According to SCAN, orthorhombic Nb3CoIr2Al6 (space group Cmmm, no. 65) (remark: doubtful: it includes the strain energy of another functional's geometry) has a heat of formation of -0.73 eV atom⁻¹.

According to MACE-MPA-0 (machine-learned potential), orthorhombic Ba2CuPdGe6 (space group Amm2, no. 38) (remark: without LO-TO splitting) has a maximum zone-center phonon frequency (no LO-TO splitting) of 182 cm⁻¹.

At the RS-DDH level, chalcopyrite copper gallium ditelluride (space group I-42d, no. 122) (+1.5% [001] uniaxial strain, lateral dimensions fixed) shows a theoretical direct band gap of 0.972 eV. When CuGaTe2 (I-42d) is measured, the band gap is 1.24 eV (300 K, p-type).

At the r²SCAN level, monoclinic NaAuBaTeSe (space group P2, no. 3) (under uniaxial strain of -0.8% in the [010] direction) (remark: without LO-TO splitting) shows a maximum zone-center phonon frequency (no LO-TO splitting) of 223 cm⁻¹.